Calculated properties

- Au$_{7}$Cu$_{2}$ (#12): r²SCAN mean distance between the gold site and the 12 closest atoms 2.863 Å
- Co3AuNi4 (Cm): GGA-PBEsol mean distance between the gold site and the 12 closest atoms 2.572 Å